{"compound": "amorphous In-Ga-Zn oxide (In:Ga:Zn = 5:1:6)", "system": "O atom (bonded to 3 In and 1 Zn; 3.97 Å from the defect) at interstitial H (charge +1; as a hydroxyl; nearest metals In at 2.5 Å, In at 2.6 Å, In at 2.7 Å, Ga at 2.7 Å and Zn at 3.0 Å)", "method": "LAK on r2SCAN geometries", "remark": "such values missed their lab check; a learned potential made the glass", "C_Q (e²qQ/h) of ¹⁷O [MHz]": -2.24}
{"compound": "amorphous In-Ga-O with In:Ga = 2:1", "system": "O atom (bonded to 2 In and 1 Ga; 2.91 Å from the defect) at an O vacancy holding two H (charge +2; as one H on metal and a hydroxyl; the missing O was bonded to 2 In and 2 Ga; nearest metals Ga at 1.8 Å, Ga at 1.9 Å, In at 2.7 Å, In at 3.2 Å and Ga at 3.5 Å)", "method": "LAK on r2SCAN geometries", "remark": "such values missed their lab check; a learned potential made the glass; includes a lasting rearrangement of the glass", "C_Q (e²qQ/h) of ¹⁷O [MHz]": 5.29}
{"compound": "amorphous In-Ga-O with In:Ga = 1:1", "system": "O atom (bonded to 2 In and 1 Ga; 3.40 Å from the defect) at interstitial H (charge -1; as H on metal; nearest metals In at 1.8 Å, In at 2.2 Å, In at 2.5 Å, Ga at 3.0 Å and Ga at 3.2 Å)", "method": "LAK on r2SCAN geometries", "remark": "such values missed their lab check; a learned potential made the glass; usually not the lowest form at this charge", "C_Q (e²qQ/h) of ¹⁷O [MHz]": 4.88}
{"compound": "a-InGaZnO₄ (cooling rate 3 K/ps)", "system": "O atom (bonded to 2 In and 2 Ga; 3.97 Å from the defect) at an O vacancy holding one H (charge -1; as H on metal; the missing O was bonded to 2 In and 2 Zn; nearest metals In at 1.7 Å, Zn at 1.9 Å, In at 2.1 Å, Zn at 2.4 Å and Ga at 3.4 Å)", "method": "HSE06 on r2SCAN geometries", "remark": "such values missed their lab check; a learned potential made the glass; it may ionize in a larger cell; metals trap two of the electrons, and in HSE06 such forms are almost never as stable as charge +1", "C_Q (e²qQ/h) of ¹⁷O [MHz]": -2.64}
{"compound": "amorphous Ga-Zn-O with Ga:Zn = 1:1", "system": "O atom (bonded to 4 Zn at 1.91 to 2.03 Å), melt-quench model no. 4, without defects", "method": "r2SCAN with semicore states", "remark": "such values missed their lab check; a learned potential made the glass; the sign means little, as η is near 1", "C_Q (e²qQ/h) of ¹⁷O [MHz]": -2.43}
{"compound": "amorphous In-Ga oxide (In:Ga = 1:2)", "system": "O atom (bonded to 2 In and 2 Ga; 3.28 Å from the defect) at interstitial H (charge +1; as a hydroxyl; nearest metals Ga at 2.5 Å, In at 2.6 Å, Ga at 2.7 Å, Ga at 2.8 Å and In at 3.2 Å)", "method": "DFT-r2SCAN", "remark": "such values missed their lab check; a learned potential made the glass", "C_Q (e²qQ/h) of ¹⁷O [MHz]": 3.18, "η (EFG)": 0.79}
{"compound": "amorphous In-Ga-O with In:Ga = 1:5", "system": "O atom (of a hydroxyl; neighbours Ga at 1.95 Å (which has 4 O), In at 2.23 Å (6 O); H at 0.982 Å; 0.98 Å from the defect) at an O vacancy holding two H (charge +2; as one H on metal and a hydroxyl; the missing O was bonded to 1 In and 2 Ga; nearest metals Ga at 1.8 Å, Ga at 1.9 Å, In at 2.3 Å, Ga at 3.1 Å and Ga at 3.3 Å)", "method": "HSE06 on r2SCAN geometries", "remark": "such values missed their lab check; a learned potential made the glass; the sign means little, as η is near 1", "C_Q (e²qQ/h) of ¹⁷O [MHz]": 5.73, "η (EFG)": 0.81}
{"compound": "non-crystalline Ga₂O₃", "system": "O atom (bonded to 3 Ga at 1.84 to 1.93 Å) (the lower in coupling of 2 such), melt-quench model no. 7, without defects", "method": "r2SCAN with semicore states", "remark": "such values missed their lab check; a learned potential made the glass", "C_Q (e²qQ/h) of ¹⁷O [MHz]": 5.37}
{"compound": "amorphous In-Ga-Zn oxide (In:Ga:Zn = 2:1:3)", "system": "O atom (bonded to 2 In, 1 Ga and 1 Zn; 3.87 Å from the defect) at interstitial H (charge -1; as H on metal; nearest metals In at 1.9 Å, In at 2.5 Å, In at 2.5 Å, Zn at 2.5 Å and Ga at 2.7 Å)", "method": "LAK on r2SCAN geometries", "remark": "such values missed their lab check; a learned potential made the glass; usually not the lowest form at this charge", "C_Q (e²qQ/h) of ¹⁷O [MHz]": 3.14}
{"compound": "amorphous In-Zn-O with In:Zn = 2:1", "system": "O atom (bonded to 4 Zn; 3.12 Å from the defect) at an O vacancy (charge 0; the missing O was bonded to 3 In and 1 Zn; nearest metals In at 1.7 Å, In at 2.2 Å, Zn at 2.3 Å, In at 2.7 Å and Zn at 3.4 Å)", "method": "HSE06 on r2SCAN geometries", "remark": "such values missed their lab check; a learned potential made the glass; it may ionize in a larger cell", "C_Q (e²qQ/h) of ¹⁷O [MHz]": 1.95}
{"compound": "amorphous InGaZnO_x (In/Ga/Zn molar ratio 2/3/1)", "system": "O atom (bonded to 1 In, 1 Ga and 1 Zn; 3.51 Å from the defect) at interstitial H (charge -1; as H on metal; nearest metals Ga at 1.7 Å, Zn at 1.8 Å, Ga at 2.7 Å, Ga at 3.1 Å and In at 3.2 Å)", "method": "HSE06 on r2SCAN geometries", "remark": "such values missed their lab check; a learned potential made the glass; usually not the lowest form at this charge", "C_Q (e²qQ/h) of ¹⁷O [MHz]": 6.46}
{"compound": "amorphous In-Ga-O with In:Ga = 3:1", "system": "O atom (bonded to 2 In and 1 Ga; 2.88 Å from the defect) at interstitial H (charge +1; as a hydroxyl; nearest metals In at 2.5 Å, In at 2.7 Å, In at 2.9 Å, In at 3.0 Å and In at 3.1 Å)", "method": "DFT-r2SCAN", "remark": "such values missed their lab check; a learned potential made the glass", "C_Q (e²qQ/h) of ¹⁷O [MHz]": 5.79, "η (EFG)": 0.38}
{"compound": "amorphous In-Zn-O with In:Zn = 1:3", "system": "O atom (bonded to 2 In and 2 Zn; 2.59 Å from the defect) at an O vacancy holding one H (charge +1; as H on metal; the missing O was bonded to 3 In and 1 Zn; nearest metals In at 2.0 Å, In at 2.3 Å, Zn at 2.6 Å, In at 2.7 Å and In at 3.6 Å)", "method": "HSE06 on r2SCAN geometries", "remark": "such values missed their lab check; a learned potential made the glass", "C_Q (e²qQ/h) of ¹⁷O [MHz]": -3.52}
{"compound": "amorphous Ga-Zn oxide (Ga:Zn = 5:1)", "system": "O atom (bonded to 3 Ga; to 4 Ga without the defect; 3.02 Å from the defect) at an O vacancy (charge 0; the missing O was bonded to 3 Ga and 1 Zn; nearest metals Ga at 1.4 Å, Ga at 1.8 Å, Zn at 2.6 Å, Ga at 2.8 Å and Ga at 3.5 Å)", "method": "LAK on r2SCAN geometries", "remark": "such values missed their lab check; a learned potential made the glass; includes a lasting rearrangement of the glass", "C_Q (e²qQ/h) of ¹⁷O [MHz]": 5.55}
{"compound": "amorphous InGaZnO_x (In/Ga/Zn molar ratio 3/1/1)", "system": "O atom (bonded to 3 In and 1 Zn; 3.00 Å from the defect) at an O vacancy (charge +2; the missing O was bonded to 3 In and 1 Zn; nearest metals In at 2.2 Å, In at 2.4 Å, Zn at 2.7 Å, In at 2.7 Å and Zn at 2.9 Å)", "method": "HSE06 on r2SCAN geometries", "remark": "such values missed their lab check; a learned potential made the glass", "C_Q (e²qQ/h) of ¹⁷O [MHz]": 2.93}
{"compound": "amorphous Ga-Zn-O with Ga:Zn = 1:2", "system": "O atom (bonded to 1 Ga and 2 Zn at 1.81 to 1.90 Å) (the lower in coupling of 2 such), melt-quench model no. 7, without defects", "method": "r2SCAN with semicore states", "remark": "such values missed their lab check; a learned potential made the glass", "C_Q (e²qQ/h) of ¹⁷O [MHz]": 4.89}